Computed values

Crystal  Case  Functional  Remark  log10 of the rate constant of the forward reaction in s⁻¹ at 200 °C  log10 of the rate constant of the forward reaction in s⁻¹ at 300 °C  log10 of the rate constant of the forward reaction in s⁻¹ at 400 °C
dissociation of adsorbed HCOOH into adsorbed COOH and H on O-precovered Ru(0001) (11.8 O atoms per nm²)  supercell area of 1.02 nm²  harmonic transition-state theory on RPBE//rev-vdW-DF2  the reactant is unbound in this method, so this means little  -2.1  0.3  2.0